Calculated properties

* Sc4Fe3Ga16 [#123]: DFT-r2SCAN cell volume per atom 16.3 Å^3/atom
* MnPaF6 [#148]: r2SCAN+U cell volume per atom 19.1 Å^3/atom
* ScMo6S8 [#1]: DFT-r2SCAN cell volume per atom 18.5 Å^3/atom
* MgMn2(PO4)2F2 [#1]: r2SCAN+U cell volume per atom 11.8 Å^3/atom
* Nb5Pt4Zn [#123]: DFT-r2SCAN cell volume per atom 16.1 Å^3/atom
* Na2BaAs4 [C2/c]: r2SCAN+rVV10 cell volume per atom 26.3 Å^3/atom
* AgMnSnTe3 [#11]: r2SCAN+rVV10 cell volume per atom 27.5 Å^3/atom
* CaPdAl4 [#63]: DFT-r2SCAN cell volume per atom 18.7 Å^3/atom
* Y3CuSi2 [#62]: DFT-r2SCAN cell volume per atom 22.3 Å^3/atom
* YTiGe4 [Amm2]: DFT-r2SCAN cell volume per atom 18.7 Å^3/atom
* RbAg3HfSe4 [#215]: r2SCAN+rVV10 cell volume per atom 30.7 Å^3/atom
* Cd(OH)Br [P63mc]: r2SCAN+rVV10 cell volume per atom 16.0 Å^3/atom
* Sc10B2Cl15 [P-1]: DFT-r2SCAN cell volume per atom 21.3 Å^3/atom
* Hf5Rh6Au [Immm]: DFT-r2SCAN cell volume per atom 16.8 Å^3/atom
* LaCu3Al2 [Cmcm]: DFT-r2SCAN cell volume per atom 17.4 Å^3/atom
* NaCeSe4 [#125]: r2SCAN+rVV10 cell volume per atom 25.1 Å^3/atom
* LaNiPt [#187]: DFT-r2SCAN cell volume per atom 21.1 Å^3/atom
* CsRbCu2Se2 [P21/m]: r2SCAN+rVV10 cell volume per atom 33.5 Å^3/atom
* Rb2PaIr3O12 [#166]: DFT-r2SCAN cell volume per atom 15.6 Å^3/atom
* Cs2NdHoO4 [#164]: DFT-r2SCAN cell volume per atom 19.2 Å^3/atom
* Zr6P2O [C2/m]: DFT-r2SCAN cell volume per atom 17.8 Å^3/atom
* Zr10Sn3Bi3 [#189]: DFT-r2SCAN cell volume per atom 23.3 Å^3/atom
* RbHgFe2Br8 [#2]: r2SCAN+U+rVV10 cell volume per atom 33.4 Å^3/atom
* HgGaSCl [#156]: r2SCAN+rVV10 cell volume per atom 25.5 Å^3/atom